{"compound": "ordered InP0.5As0.5", "space_group": "Cm", "system": "(010) surface plane, 8.5 Å thick layer", "method": "HSE06", "mean distance to the closest neighbouring atom [Å]": 2.554, "slab thickness between the outermost nuclei [Å]": 7.012, "smallest interatomic separation [Å]": 2.519}
{"compound": "TiVC", "space_group": "I41md", "system": "(110) surface, 4.3 Å film", "method": "r2SCAN", "mean distance to the closest neighbouring atom [Å]": 2.000, "slab thickness between the outermost nuclei [Å]": 2.573, "smallest interatomic separation [Å]": 1.960}
{"compound": "K2NiF4-type Ca2SiO4", "system": "(100) surface plane, 3.6 Å thick layer", "method": "HSE06", "mean distance to the closest neighbouring atom [Å]": 1.903, "slab thickness between the outermost nuclei [Å]": 2.705, "smallest interatomic separation [Å]": 1.705}
{"compound": "Ba3Pd2Ge4", "system": "(110) film, about 8 Å thick (on the ordered crystal's own axes), with Pt for the outermost Pd", "method": "PBEsol", "mean distance to the closest neighbouring atom [Å]": 2.674, "thickness between the outermost atoms [Å]": 6.674, "first-neighbor distance from a substitutional site to the film's host atoms [Å]": 2.416}